Calculated properties

Within rev-vdW-DF2, SiH₂CH₃(ads) → CH₃(ads) + SiH₂(ads) on NiSi(010) (Ni–Si termination, axis order b < a < c) is found to have a d_TS(C-Si), breaking bond of 2.18 Å, a magnitude of the imaginary frequency at the transition state in the rigid-slab approximation of 199 cm-1, a net adsorbate charge at the transition state from Bader analysis of -0.25 e and a zero-point energy correction to the forward activation energy of -0.01 eV.
the reaction SiCH3* → CH3* + Si* on Co/Si-terminated CoSi(100) precovered with 6.8 N per nm² (1.17 nm² cell) was studied in rev-vdW-DF2 (remark: the layer has a lower arrangement that the search missed; the surface itself rearranges; counts from the reactant's rearranged layer; may include a further rebuilding of the surface), where its d_TS(C-Si), breaking bond equals 2.23 Å, its magnitude of the imaginary frequency at the transition state in the rigid-slab approximation equals 279 cm-1, its net adsorbate charge at the transition state from Bader analysis equals 0.07 e and its zero-point energy correction to the forward activation energy equals -0.05 eV.
SiCHCH₂* → CH₂CH* + Si* on η2-CuAl(001) (Al/Cu-terminated, axis convention b < c < a) was studied in rev-vdW-DF2, where its d_TS(C-Si), breaking bond equals 2.76 Å, its magnitude of the imaginary frequency at the transition state in the rigid-slab approximation equals 146 cm-1, its net adsorbate charge at the transition state from Bader analysis equals -1.94 e and its zero-point energy correction to the forward activation energy equals -0.03 eV.
the reaction SiHCH3* → CH3* + SiH* on Si-terminated Mo5Si3(110) was studied in rev-vdW-DF2, where its d_TS(C-Si), breaking bond equals 2.28 Å, its magnitude of the imaginary frequency at the transition state in the rigid-slab approximation equals 197 cm-1, its net adsorbate charge at the transition state from Bader analysis equals -0.18 e and its zero-point energy correction to the forward activation energy equals -0.04 eV.
Within rev-vdW-DF2, the reaction cyclo[C(CH3)(SiCl3)CHCHCHCH]* → (MeCp)* + SiCl3* on Si-terminated ZrSi2(021) (axes c < a < b) (remark: further bonds break past the saddle) is found to have a d_TS(C-Si), breaking bond of 3.03 Å, a magnitude of the imaginary frequency at the transition state in the rigid-slab approximation of 39 cm-1, a net adsorbate charge at the transition state from Bader analysis of -0.81 e and a zero-point energy correction to the forward activation energy of -0.04 eV.
SiF₃CH₃* dissociation into CH₃* and SiF₃* on Pt(111) was studied in rev-vdW-DF2, where its d_TS(C-Si), breaking bond equals 2.01 Å, its magnitude of the imaginary frequency at the transition state in the rigid-slab approximation equals 154 cm-1, its net adsorbate charge at the transition state from Bader analysis equals 0.11 e and its zero-point energy correction to the forward activation energy equals -0.05 eV.